DD-r2SCANH with spin-orbit coupling gives SrHgC2O6 (P21/c, monoclinic) an offset of the lowest direct gap above the band gap computed with DD-r²SCANH of 0.14 eV. r2SCAN meta-GGA gives MgCu2O4 (I41/amd, tetragonal) a ΔHf of -1.25 eV/atom. DD-r2SCANH with spin-orbit coupling gives Hg2Nb2O7 (Fd-3m) an offset of the lowest direct gap above the band gap computed with DD-r²SCANH of 0.61 eV. HSE06 hybrid DFT gives ThNF (F-43m) a total magnetic moment per atom of 0.00 μB per atom. DFT (PBE) predicts that strontium nitride hydride (R-3m, rhombohedral) has a V/N of 20.0 Å³ per atom. DFT (PBE) gives Au3Ho (I4/mmm, tetragonal) a formation energy with respect to competing phases of 43 meV per atom and a density of states at the Fermi energy of 0.42 per eV per atom. r2SCAN meta-GGA predicts that iodine pentoxide (Pc, monoclinic) has a ΔHf of -0.21 eV/atom. Experiment gives I2O5 (P21/c) a formation enthalpy of -158.07 kJ/mol (298 K). r2SCAN meta-GGA predicts that MnCo6Sb (P-6m2) has a largest site-resolved magnetic moment of 3.55 Bohr magnetons, a saturation magnetization of 1.58 T, a spin polarization ratio at the Fermi energy (absolute value) of 55 % and an E(lowest non-FM order) − E(FM) of 30 meV per magnetic atom.